vdW-DF-C09 gives CaGa4Pd2Si2Sr (space group C2, No. 5) a calculated band gap of 0.00 eV.
DFT (LDA) predicts that Ni3V (space group Pmmn, No. 59) has a density of states within about 0.2 eV of the Fermi level of 0.843 states/eV per atom.
As measured, undoped HfO4Si (amorphous) has a band gap of 6.0 eV. DFT-HSE06 predicts that a substitutional carbon impurity at the silicon site in HfO4Si (space group I4_1/amd, No. 141) (1 out of 6) has a calculated widest gap near the Fermi level of 6.731 eV and a calculated gap between filled and empty levels of 6.731 eV.
DFT-PBEsol gives CrRu6Pd2 (space group Immm) a mean distance from Pd to its 12 nearest neighbours of 2.694 Å.